Simulation summary

Task: estimate the r2SCAN+D4+SOC result for the CuGa$_{2}$Te$_{4}$(101) surface (space group I-42m) (10.3 Å film).
Answer: work function Φ 5.29 eV

Task: estimate the HSE result for the (001) surface of La5RuTe4 (space group I4/m) (9.6 Å film).
Answer: work function Φ 3.23 eV

Task: estimate the r2SCAN+D3(BJ) result for a 2D form of V$_{2}$CAs$_{2}$ (space group R-3m) (1 layer).
Answer: work function Φ 5.18 eV

Task: estimate the HSE result for a thin (001)-oriented layer of MgV$_{5}$Ru$_{6}$ (about 13 Å thick ({110} on the underlying cubic axes), with Os for the outermost Ru).
Answer: work function Φ 5.19 eV

Q: What does TASK give for the V$_{7}$Pt(100) surface (space group I4/mmm) (6.3 Å film)?
A: The work function Φ is 4.40 eV.

Q: What does GGA-PBEsol give for the LiLaAg$_{2}$P$_{2}$(10-10) surface (space group P-3m1) (7.4 Å film) (remark: doubtful)?
A: The work function Φ is 4.49 eV.

Task: estimate the GGA-PBEsol result for the (010) surface of Au2Al (space group Cmc21) (17.7 Å film) (remark: doubtful).
Answer: work function Φ 4.75 eV

Q: What does mBEEF give for the InSn$_{3}$Bi(100) surface (space group P2$_{1}$/m) (7.7 Å film)?
A: The work function Φ is 3.94 eV.